At the HSE06-D3(BJ)//r2SCAN+rVV10 level, the etch step (*O)3Si(CF3) + HF(g) + H2O(g) → (*O)2SiF(CF3) + *OH + H2O(g) (HF breaking the Si-O back bond, with H2O as the proton's relay) on low-cristobalite SiO2(101) carrying 4.9 single silanol (≡Si–OH) sites per nm² (lateral cell size: 1.63 nm²) (remark: not checked against measurements; a better way to the gas may need less; the product is barely a minimum) shows an E_des of the gaseous product of 0.62 eV.